Calculated properties

The vacancy-germanium pair (V_Y–Ge_Y) in C-type Y₂O₃ (charge -1, spin 1/2, on the Y site with 6 O at a mean 2.28 Å and the Y site with 6 O at a mean 2.28 Å, about C1 symmetry, nucleus: O with 1 Ge at 1.81 Å and 3 Y at 2.42 to 2.50 Å, 2.89 Å from the atom with the most spin) was studied in DD-PBE0 on HSE06 geometries (remark: this charge is never the stable one), where its ¹⁷O hyperfine coupling (Axx + Ayy + Azz)/3 equals -2.20 MHz, its anisotropic ¹⁷O hyperfine coupling constant b (A∥ = a + 2b) equals -3.48 MHz, its ¹⁷O NQCC equals -5.12 MHz and its integrated spin magnetization in the atom's Voronoi volume equals 0.016 electrons.